Computed values

Si(111):H (1 H per top Si), etch step (*Si)3Si(OH) + HF(g) → (*Si)2SiF(OH) + *SiH (HF breaking the Si-Si back bond), 1.15 nm² cell
functional: HSE06-D3(BJ)//r²SCAN+rVV10
remark: r2SCAN+rVV10 missed its lab check on barriers
activation barrier (from the adsorbed state): 2.09 eV
transition-state energy (relative to the separated reactants): 1.67 eV
reverse barrier: 2.02 eV

gas-phase reaction CoCp(CO) + Si(OH)(CH3)(OSiH3)2 → CoH(OSi(CH3)(OSiH3)2)Cp(CO), second reactant: a molecular model of a silanol beside a methyl; surface modeled: a low-k organosilicate
functional: ωB97M-V//ωB97X-D3(BJ)
remark: not checked against measurements
reaction enthalpy at 298 K: 10.9 kJ/mol
Gibbs energy of reaction at 100 °C and 1 bar: 95.5 kJ/mol
Gibbs energy of reaction at 200 °C and 1 bar: 118.8 kJ/mol
Gibbs energy of reaction at 300 °C and 1 bar: 142.1 kJ/mol
Gibbs energy of reaction at 400 °C and 1 bar: 165.3 kJ/mol

Rh(111) under 1.5% of biaxial tension
functional: r²SCAN+rVV10
remark: the slab's magnetism may be an artefact
work function: 5.2 eV

dissociative electron attachment to gas-phase CCl2Br2 yielding CCl2Br⁻ + Br
functional: PBE0-D3(BJ)//ωB97X-D3(BJ)
remark: not checked against measurements
thermochemical threshold energy at 0 K: 0.20 eV

amorphous In-Zn oxide (In:Zn = 1:5), O atom (bonded to 4 Zn; 3.81 Å from the defect) at an O vacancy (charge +2; the missing O was bonded to 4 Zn; nearest metals Zn at 2.0 Å, Zn at 2.4 Å, Zn at 2.4 Å, Zn at 2.5 Å and Zn at 3.2 Å)
functional: LAK on r²SCAN geometries
remark: such values missed their lab check; a learned potential made the glass; includes a lasting rearrangement of the glass
quadrupole coupling C_Q of ¹⁷O: 2.07 MHz

gaseous Mo(CO)2(PMe3), name: dicarbonyl(trimethylphosphine)molybdenum
functional: ωB97M-V//ωB97X-D3(BJ)
Mo 4d share of the orbital emptied by vertical ionization: 74 %
C 2p share of the orbital emptied by vertical ionization: 11 %
O 2p share of the orbital emptied by vertical ionization: 11 %
root-mean-square radius of the orbital emptied by vertical ionization: 1.7 Å

beta-Ga2O3 in C2/m, Si on Ga's site next to interstitial O, charge -1, on the Ga site with 4 O at 1.84 to 1.87 Å, atom: O with 1 Si at 1.70 Å, 2 Ga at 1.90 to 2.02 Å and 1 O at 2.22 Å, part of the defect
functional: PBEsol ΔSCF on r²SCAN geometries
remark: such values missed their lab check
core-level O 1s binding-energy shift (relative to the mean over O's sites in the perfect crystal): -1.76 eV

Zn at the Mo(110)/α-Al2O3(0001) coincidence interface with Al-terminated α-Al2O3, one solute atom per 0.77 nm², matched at 11:4 surface cells, rotated by 7.1°, Al2O3 strained by 2.4% and -3.9%
functional: r2SCAN meta-GGA
remark: not checked against measurements; an idealized interface, with no sites tried inside the Al2O3; the cell's two interfaces act on each other across the thin layer
free-surface segregation energy from a substitutional site in bulk Mo (negative if bound) (solute on the Mo fracture surface): -1.66 eV

amorphous InGaZnO4, Zn atom (bonded to 4 O; 3.22 Å from the defect) at interstitial H (charge -1; as H on metal; nearest metals Zn at 1.6 Å, Zn at 1.8 Å, In at 2.7 Å, In at 2.7 Å and Zn at 3.2 Å)
functional: r2SCAN meta-GGA
remark: not checked against measurements; a learned potential made the glass; usually not the lowest form at this charge; includes a lasting rearrangement of the glass; without the cell's charged background, about 0.2 eV higher per unit of positive charge; with the core hole its sign may differ
initial-state Zn 1s binding-energy shift (relative to its element's mean in the defect-free film): -0.15 eV
initial-state Zn 1s binding-energy shift (relative to the same atom without the defect): -0.27 eV

clean NiAl(110), C atom (bonded to H and 2 C; one of 4 alike) of intact adsorbed MgCp2, coverage 1.08 per nm²
functional: r²SCAN ΔSCF on r²SCAN+rVV10 geometries
remark: not checked against measurements; partly dissociated, with a bond stretched by over 18%
core-level C 1s binding-energy shift (relative to C bonded to H, 2 C and Mg in gaseous MgCp2, after adding the adsorbate-free surface's work function): -1.26 eV
initial-state part of the C 1s shift (relative to C bonded to H, 2 C and Mg in gaseous MgCp2, after adding the adsorbate-free surface's work function): 1.39 eV
final-state (screening) part of the C 1s shift (relative to C bonded to H, 2 C and Mg in gaseous MgCp2, after adding the adsorbate-free surface's work function): -2.65 eV

gas-phase ion-pair formation e⁻ + ZnH(OiPr) → Zn(OiPr)⁺ + H⁻ + e⁻
functional: B2GP-PLYP-D3(BJ)//ωB97X-D3(BJ)
remark: not checked against measurements
thermochemical threshold energy at 0 K: 10.89 eV

Cu in Fm-3m, W-S complex formed by replacing two Cu atoms with one W and one S, 108-site supercell, 2.38 Å apart, on lattice sites 2.53 Å apart, sharing 4 host neighbours
functional: r2SCAN meta-GGA
remark: this method missed its lab check on indium's pairs in Cu and Ag; the interaction reaches far, so further shells and periodic images may matter
binding energy (positive if they attract): 0.222 eV

an isolated pair of neutral O and Rh atoms, lowest electronic state found, relative to the separate atoms
functional: scalar-relativistic ωB97M-V
remark: not checked against measurements
interaction energy (0.45 Å apart): 978.3 eV
interaction energy (0.5 Å apart): 723.3 eV
interaction energy (0.6 Å apart): 390.3 eV
interaction energy (0.7 Å apart): 210.8 eV
interaction energy (0.8 Å apart): 116.5 eV
interaction energy (0.9 Å apart): 65.69 eV

symmetric Σ17(223)[1-10] tilt boundary in face-centered cubic aluminum
functional: r2SCAN meta-GGA
shortest Al-Al distance: 2.71 Å

one Au atom on free-standing monolayer 1T-HfSe2 with one Se vacancy in the upper face, at the transition state for passing through
functional: r²SCAN+rVV10
height above the sheet's mid-plane: -2.54 Å
Bader charge of Au: -0.13 e
shortest Au-Se distance: 2.44 Å
shortest Au-Hf distance: 2.68 Å
deformation energy of the sheet: 1.23 eV

(31-40)-plane 180° domain wall of wz-ZnO, an IDB* with a kink every 3½ cells, whose step moves those kinks, at -2% biaxial strain across the polar axis
functional: DFT (PBEsol)
remark: not checked against measurements
wall energy: 203.1 mJ/m²
barrier for the whole wall to move one step: 83.1 mJ/m²
change in polarization across the wall: 188.1 μC/cm²

initially bare C-type (bixbyite) Y2O3(111) after 2-for-1 substitution of Cl for O at 6.2 O sites per square nanometer, reaction O(surface) + Cl2(g) → 2 Cl(surface) + 1/2 O2(g), 1.94 nm² cell
functional: rev-vdW-DF2//r²SCAN+rVV10
remark: not checked against measurements; a rebuilt layer, which a real surface needn't reach
mean reaction energy (from zero up to this coverage): -1.29 eV

Ru(0001) (clean surface), Cu atom (in C5H7CuO2; bonded to O, and to 3 Ru of the surface) of the adsorbed product of the step Cu(acac)2 → Cu(acac)* + acac*, coverage 0.99 per nm²
functional: PBEsol ΔSCF on r²SCAN+rVV10 geometries
remark: its lab check passed, but had no case like this; its calibration, in a metal, may not carry over; the product may have lower forms; less sure for a transition metal in a compound
core-level Cu 2p3/2 binding energy (from the Fermi level, calibrated to one measured line): 932.10 eV

the gas-phase reaction AlH2(NiPr2) → AlH + HNiPr2
functional: PBE0-D3(BJ)
remark: not checked against measurements
reaction enthalpy at 298 K: 202.4 kJ/mol
reaction entropy at 298 K and 1 bar: 152 J/(mol K)

SiC in F-43m, in shear on (111) along [1-10], other stresses relaxed
functional: HSE06 on r²SCAN geometries
remark: on a coarse k-mesh that may miss the band edges
band gap (at r2SCAN's highest stress): 0.00 eV

In-substituted ZnO (P63mc, Zn-site dopant fraction 2.08%, dopant density 8.8×10²⁰ cm⁻³), periodic array of neutral dopants, at the undoped r2SCAN lattice, no spin-orbit coupling
functional: r2SCAN meta-GGA
remark: not checked against measurements
number of free electrons per dopant: 1

gallium dangling bond back-bonded to three nitrogen atoms near the interface of Si3N4 on polar GaN faces, 0.6 Å into the GaN from interface 1, the Ga face, (0001), of GaN against Si3N4, total charge 0, reaction: among the atoms of Ga-H + HF, a step that breaks Ga-H, Ga-F, Si-F and N-H and forms Ga-F and H-H
functional: r²SCAN+rVV10
remark: one path at one site in one model; not checked against measurements
reaction energy (final less initial state): 0.46 eV

a-TiO2 with an OH site density of 4.1 sites/nm², reaction C5H13O2Si* + H* → C3H8 + C2H6O2Si* at a full inhibitor layer of trimethoxy(propyl)silane (bound by Si(nPr)(OMe)3 + H* → SiC5H13O2* + CH4O; 2.0 per nm²), 1.46 nm² cell
functional: transition-state theory on optB88-vdW//r²SCAN+rVV10
remark: r2SCAN+rVV10 missed its lab check on layers' densities and losses; a higher saddle may lie on the way; one patch of a glass that a learned potential made; other bonds change too
Arrhenius activation energy of the forward reaction (250 °C): 1.97 eV
log10 of the rate constant of the forward reaction in s⁻¹ (250 °C): -5.6
log10 of the reverse rate constant in s⁻¹ (250 °C): -7.1

monoclinic HfO2 in P2_1/c, boron in an interstitial position, net spin 1 μB at charge +2 and 0 μB at charge +1, in a metastable form at charge +2
functional: HISS
remark: one charge is never the lowest (negative U); such barriers missed their lab check, and real ones can be far lower
classical capture barrier from the configuration-coordinate curves (electron capture at charge +2): 0.40 eV
Marcus capture barrier (electron capture at charge +2): 0.33 eV